## Ba6BiP3 (P2_1/m, no. 11)
r²SCAN+rVV10 results
b-axis electron effective mass: 0.42 m0
electron effective mass at 6° from [101]: 0.84 m0
electron effective mass at 4° from [10−1]: 1.4 m0

## Cd(O2)Cl2 (C2/m)
r²SCAN+rVV10 results
b-axis electron effective mass: 4.6 m0
a-axis electron effective mass: 13 m0

## Li2PbMgCl6 (R3)
r²SCAN results
effective mass of conduction electrons within the a–b plane: 0.94 m0
electron effective mass me* along the c direction: 2.6 m0

## C2H16B9N (P2_1, no. 4)
r²SCAN+rVV10 results
conduction-band effective mass normal to the (001) plane: 1.4 m0
b-axis electron effective mass: 2.3 m0
a-axis electron effective mass: 4.4 m0

## Hg3ZrSe2F6 (P-3m1)
r²SCAN results
effective mass of conduction electrons within the a–b plane: 0.72 m0
electron effective mass me* along the c direction: 0.67 m0

## Ba2SrIn2O6 (I4/mmm, no. 139)
r²SCAN results
effective mass of conduction electrons within the a–b plane: 0.29 m0
electron effective mass me* along the c direction: 0.73 m0

## YMoN3 (P2_1/m, no. 11)
r²SCAN results
b-axis electron effective mass: 0.70 m0
electron effective mass at 20° from the normal to the bc plane: 0.93 m0
effective mass mn* for electrons 20° away from the c axis: 1.9 m0

## Sr2Bi2O5 (Pnma, no. 62)
r²SCAN results
electron effective mass me* along the c direction: 0.21 m0
b-axis electron effective mass: 1.9 m0
a-axis electron effective mass: 5.3 m0